Simulation summary

We ran r²SCAN+rVV10 on the (110) surface of La2ZnSb4 (P-4m2) and found that its surface energy is 0.8 J/m². When Co3GeSe5 (P2/m) is calculated with r²SCAN, the shear modulus is 72 GPa and the Young's modulus is 179 GPa.